pristine Rh(111), C atom (in C10H10Co2O4; bonded to C and 2 Co, and to 3 Rh of the surface) of reacted dicobalt hexacarbonyl tert-butylacetylene (split into C10H10Co2O4 (on Rh) and 2 × CO (on Rh)), coverage 1.01 per nm² | r2SCAN ΔSCF on r2SCAN+rVV10 geometries (remark: not checked against measurements; other products may be lower) | core-level C 1s binding-energy shift (relative to C bonded to H, C and 2 Co in gaseous CCTBA, after adding the adsorbate-free surface's work function): -1.07 eV | initial-state part of the C 1s shift (relative to C bonded to H, C and 2 Co in gaseous CCTBA, after adding the adsorbate-free surface's work function): 1.34 eV | final-state (screening) part of the C 1s shift (relative to C bonded to H, C and 2 Co in gaseous CCTBA, after adding the adsorbate-free surface's work function): -2.41 eV
reactant complex of the gas-phase oxidative addition Ru(cymene) + NH3 → RuH(cymene)(NH2), triplet; cymene: p-cymene | r2SCAN-D4//ωB97X-D3(BJ) (ωB97X-V for some structures) (remark: not checked against measurements) | enthalpy at 298 K relative to the separated reactants: -109.5 kJ/mol
gaseous MoF3Cl2⁻, triplet, anion of: dichlorotrifluoromolybdenum | B2GP-PLYP-D3(BJ)//ωB97X-D3(BJ) (remark: the singlet is spin-contaminated, so the true gap is probably about twice this) | electronic energy of the singlet relative to the triplet: 0.37 eV
gaseous Zn(OSiMe3)2, name: bis(trimethylsiloxo)zinc | binary-encounter-Bethe (BEB) theory on Hartree-Fock orbitals with an ωB97M-V threshold (remark: not checked against measurements) | total electron-impact ionization cross section at 10 eV: 0.0234 Å² | total electron-impact ionization cross section at 12 eV: 0.471 Å² | total electron-impact ionization cross section at 15 eV: 2.24 Å² | total electron-impact ionization cross section at 20 eV: 8.51 Å² | total electron-impact ionization cross section at 30 eV: 17.7 Å² | total electron-impact ionization cross section at 50 eV: 25.7 Å²
Ge (Fd-3m) with In on 0.781% of the Ge sites (3.4×10²⁰ cm⁻³), periodic array of neutral dopants, at the undoped r2SCAN lattice, no spin-orbit coupling, conduction band edge taken at L | TASK on r2SCAN geometries (remark: not checked against measurements) | Fermi level below the valence band edge: 0.228 eV | Fermi level below the conduction band edge: 0.954 eV
second transition state in the aqueous cleavage of the Si-O bond of Si(OH)2-O in the ring Si(OH)2O(Si(OH)2O) (a cluster model of strained SiO2) by F⁻, 3 further explicit waters, etchant at 1 mol/L, associative path; at this point: Si-O breaks | B3LYP-D4/C-PCM | Si-O distance (bond to the leaving group): 2.208 Å | magnitude of the imaginary frequency: 166 cm-1
Ru(0001)-supported Ta6 cluster, lowest heaped or upright form | r2SCAN+rVV10 | shortest Ta-Ta distance within the cluster: 2.64 Å | shortest distance to a surface Ru atom: 2.35 Å | net Bader charge on the cluster: 3.33 e | net Hirshfeld spin moment on the cluster: 0.8 μB | adhesion energy against the free cluster frozen in this shape (positive if bound): 25.69 eV
Co at the Σ13 (431)[-111] symmetric tilt grain boundary in fcc Cu, 1.02 solute atoms per nm² | RPBE (remark: the same calculation in r2SCAN missed its lab check; the functionals disagree on the sign) | segregation energy from its most stable site in bulk Cu (negative if bound) (most stable site): 0.07 eV
bare (0001)-oriented α-Al$_{2}$O$_{3}$ substrate, ordered monolayer of the amine C18H39N (R-NH2 → RNH2*, R = octadecyl), 3.41 molecules per nm², 2 per cell | rev-vdW-DF2 (remark: this kind of calculation missed its lab check) | monolayer thickness (from the uncoated surface's top atom to the molecules', not counting H): 15.7 Å
Al$_{4}$Ca [I4/mmm, No. 139], 0.2 at.% excess Al | RPBE + transition-state theory with r2SCAN vibrations (remark: the same calculation in r2SCAN missed its lab check on diffusion in compounds; a lower path may exist) | Arrhenius activation energy at 300 °C of the net-transport (not tracer) diffusivity of Ca (in the basal plane): 1.62 eV | log10 of the net-transport (not tracer) diffusivity of Ca in cm²/s at 100 °C (in the basal plane): -29.4 | log10 of the net-transport (not tracer) diffusivity of Ca in cm²/s at 300 °C (in the basal plane): -21.8 | log10 of the net-transport (not tracer) diffusivity of Ca in cm²/s at 400 °C (in the basal plane): -19.6
Si–O bond cleavage at SiF$_{2}$-O in the SiF$_{2}$O(SiH$_{2}$O) ring (a cluster model of strained SiO$_{2}$) by HF in aqueous solution, 3 further explicit waters, etchant at 1 mol/L, associative path | ωB97M-V/SMD//B3LYP-D4 (remark: this method missed its lab check; the change with temperature is unreliable; rough, as its top isn't a saddle) | Gibbs energy barrier at 80 °C (largest rise from the reactants or any minimum reached first): 41.8 kJ/mol | log10 of the Eyring rate per bond in s⁻¹ (80 °C, 1 mol/L of etchant): 6.7
unfunctionalized Cu$_{2}$O(111), ordered monolayer of the sulfonic acid C18H38O3S (R-SO3H → RSO3* + H*, R = octadecyl, H* on a surface anion), 4.84 molecules per nm², 3 per cell | optB88-vdW on rev-vdW-DF2 geometries (remark: not checked against measurements; a non-stoichiometric surface may be more stable; not every molecule is bonded to the surface; protons moved, so the layer isn't quite the equation's product; includes a rearrangement of the surface) | reaction energy per molecule (from the uncoated surface and the gas, negative if favourable): -3.77 eV
Zn-site Hf with added H close to the a-Al$_{2}$O$_{3}$/a-InGaZn$_{4}$O$_{7}$ interface, 2.3 Å into the amorphous InGaZn4O7 from interface 1 | HISS (remark: one site in one model; a metastable level in HSE06; the glass itself may hold the carrier; the same calculation in HSE06 missed its lab check) | transition level above valence band of amorphous InGaZn4O7 (+3/+2): 3.21 eV
gaseous Hf(EtCp)(NMe2)2⁻, singlet, anion of: bis(dimethylamido)(ethylcyclopentadienyl)hafnium | r2SCAN-D4//ωB97X-D3(BJ) (remark: more diffuse functions might bind the anion more) | electronic energy of the triplet relative to the singlet: 0.28 eV
ring species cyclo[CH$_{2}$CH$_{2}$CH$_{2}$CHCH] adsorbed on Si-terminated PtSi(011), axes ordered b < a < c | RPBE//rev-vdW-DF2 (remark: the same calculation in rev-vdW-DF2 missed its lab check) | adsorption energy (negative if bound): -0.92 eV | formation energy (against CH4(g) and H2(g)): 4.45 eV
bare W(110) surface, HfI4 adsorbed on a full inhibitor layer of 3-hexyne (bound by hexyne → C6H9* + ½ H2; 3.4 per nm²), 1.48 nm² cell, gas at 10 Pa | transition-state theory on rev-vdW-DF2//r2SCAN+rVV10 (remark: not checked against measurements; with estimated vibrations) | log10 of the equilibrium fractional coverage by the intact molecule, ignoring reactions (250 °C): -9.9
rutile (110) TiO$_{2}$/SiO$_{2}$ SL, 2 and 2 cation planes in turn, stress-free, space group Pma2, the ideal rutile cell's axes a ≤ b, single domain at 0 K and fixed strain | GGA-PBEsol (remark: the same calculation in r2SCAN+rVV10 missed its lab check; functionals disagree on whether it's polar; the cell is polar, so this may be a frozen ferroelectric's response; undoped rutile TiO2 comes out much too soft) | permittivity between fields of ±1 MV/cm (normal to the layers): 24.3 | polarization induced by 1 MV/cm (normal to the layers): 2.06 μC/cm² | energy density stored at 1 MV/cm (normal to the layers): 1.03 J/cm³
tetragonal (P4mm) PbTiO$_{3}$(001) sandwiched between short-circuited Pd(001) electrodes, 16 cation planes thick, ending in TiO2 below and PbO above, fcc Pd strained to fit the film, abrupt single-domain model, polarized away from the top interface, at the interface that the polarization points away from | r2SCAN+rVV10 (remark: not checked against measurements) | areal density of contacts from the film's O to the electrode's Pd: 6.6 per nm² | shortest length of contacts from the film's O to the electrode's Pd: 2.07 Å | mean length of contacts from the film's O to the electrode's Pd: 2.07 Å | areal density of contacts from the film's Pb to the electrode's Pd: 6.6 per nm² | shortest length of contacts from the film's Pb to the electrode's Pd: 2.69 Å | mean length of contacts from the film's Pb to the electrode's Pd: 2.69 Å
Ti–Pt pair (neutral atoms, isolated), lowest electronic state found, the interaction energy over the bare nuclei's repulsion | scalar-relativistic r2SCAN (remark: not checked against measurements; r2SCAN's free Ti atom has a configuration that isn't the lowest in CCSD(T); lacks spin-orbit coupling, which matters here) | screening function (1 Å apart): 0.00571 | screening function (1.1 Å apart): 0.00379 | screening function (1.2 Å apart): 0.00247 | screening function (1.3 Å apart): 0.00155 | screening function (1.4 Å apart): 0.000893 | screening function (1.5 Å apart): 0.000440
gaseous GaMe2F, name: fluorodimethylgallium | ωB97M-V//ωB97X-D3(BJ) | change in the cation's energy on relaxing from the neutral's geometry: -0.69 eV
gas-phase dissociative electron capture by [BH$_{3}$(thf)] producing a free H atom and [BH$_{2}$(thf)]⁻ in the form of a weakly bound ion–molecule complex, thf: tetrahydrofuran | r2SCAN-D4//ωB97X-D3(BJ) (remark: not checked against measurements; a ground state's spin is unsure) | thermochemical threshold energy at 0 K: 4.41 eV
glassy InGaZnO$_{4}$, O atom (bonded to 1 In and 3 Zn; 3.39 Å from the defect) at an O vacancy holding one H (charge +1; as H on metal; the missing O was bonded to 2 In, 1 Ga and 1 Zn; nearest metals In at 2.0 Å, Zn at 2.1 Å, Ga at 2.2 Å, In at 2.8 Å and Zn at 3.2 Å) | HSE06 on r2SCAN geometries (remark: such values missed their lab check; a learned potential made the glass) | quadrupole coupling C_Q of ¹⁷O: 3.81 MHz
methylated amorphous SiO$_{2}$ as a model for SiOCH, with 2.8 Si–CH$_{3}$ nm⁻² and 1.4 OH nm⁻², reaction PhSH → SPh* + H* (by S-H scission, opening one of the surface's Si-O bonds; PhSH = benzenethiol), 1.45 nm² cell, gas at 10 Pa | transition-state theory on r2SCAN+rVV10 (remark: this method missed its lab check on sticking probabilities; one patch of a glass that a learned potential made; the saddle may be that of another motion; the slab may have a lower form; with estimated vibrations) | log10 of the prefactor of the reaction from the adsorbed state in s⁻¹ (250 °C): 11.8 | log10 of the rate constant of the reaction from the adsorbed state in s⁻¹ (250 °C): -9.6
free-standing (100) slab of polar orthorhombic (Pca21) HfO$_{2}$ with 6 cation layers, polar axis c, with 4 H2O taken up on each face per 25 Å² cell | HSE06 on r2SCAN+rVV10 geometries (remark: this method missed its lab check; some molecules are loosely bound and turn easily; sensitive to the arrangement of H; the k-mesh can miss a band edge) | ionisation energy (from the bulk band edge, mean of both faces): 6.39 eV
F–Ir pair (neutral atoms, isolated), lowest electronic state found, spin-unrestricted | scalar-relativistic r2SCAN | net number of unpaired spins (0.5 Å apart): 2 | net number of unpaired spins (0.6 Å apart): 2 | net number of unpaired spins (0.7 Å apart): 2 | net number of unpaired spins (0.8 Å apart): 2 | net number of unpaired spins (0.9 Å apart): 2 | net number of unpaired spins (1 Å apart): 2
Ta(CH$_{3}$OH)(CH$_{3}$O)$_{3}$N adsorbed on the N-terminated (10$\bar{1}$1) surface of ε-TaN | rev-vdW-DF2 | net Bader charge on the adsorbate: -0.88 e | work function change on adsorption (one adsorbate per 1.96 nm²): -0.64 eV | highest harmonic wavenumber of the adsorbate: 3072 cm-1
aqueous conversion of [Ru(C4H4O5)(H2O)4]⁺ (octahedral, doublet, ligand bound by 1 alcohol O and 1 carboxyl O, protonated at carboxyl O) to [Ru(C4H5O5)(OH)(H2O)4]⁺ (octahedral, doublet, ligand bound by 1 carboxyl O, protonated at alcohol O and carboxyl O), balanced by liquid water; ligand, in any protonation state: L-malate | ωB97M-V/SMD//B3LYP-D4 with no outer waters (remark: not checked against measurements) | standard Gibbs energy change at 25 °C: 22.8 kJ/mol
gas-phase reaction Al(acac)(CH3)2 → Al(CH3C(O)CHC(CH2)O)(CH3) + CH4, acac: acetylacetonate | RPBE//PBE0-D3(BJ) (remark: the same calculation in ωB97M-V missed its lab check) | reaction enthalpy at 298 K: 79.0 kJ/mol
one added water molecule (whole or as two hydroxyls) in amorphous In-Zn oxide (In:Zn = 1:3), at a site beside a void where it rests at charge 0 as two hydroxyls, with O bonded to Zn at 2.05 Å, Zn at 2.10 Å, In at 2.15 Å, and O bonded to Zn at 2.04 Å, Zn at 2.08 Å, Zn at 2.10 Å | HSE06 (relaxed in HSE06) (remark: a learned potential made the glass; not checked against measurements, and a related check on crystals missed; one site in one model) | energy as two hydroxyls less that as the whole molecule: -0.45 eV
Ti(CH3CH(CH3)O)4 adsorbed on Si-terminated C54-TiSi2(111) | detailed balance with unit sticking on r2SCAN+rVV10//rev-vdW-DF2 (remark: the same calculation in rev-vdW-DF2 missed its lab check on binding energies) | log10 of the desorption rate constant in s⁻¹ (200 °C): 0.8 | log10 of the desorption rate constant in s⁻¹ (300 °C): 4.3 | log10 of the desorption rate constant in s⁻¹ (400 °C): 6.8
CH3NH2 adsorbed on Al/Ir-terminated IrAl(110) | r2SCAN+rVV10//rev-vdW-DF2 (remark: the same calculation in rev-vdW-DF2 missed its lab check on binding energies) | harmonic free energy of adsorption at 10 Pa (200 °C): -0.03 eV | harmonic free energy of adsorption at 10 Pa (300 °C): 0.22 eV | harmonic free energy of adsorption at 10 Pa (400 °C): 0.47 eV
reaction SiHI$_{2}$(g) → SiHI(g) + I(g) | CCSD(T)//ωB97X-D3(BJ) (remark: not checked against measurements) | bond dissociation energy at 0 K: 1.81 eV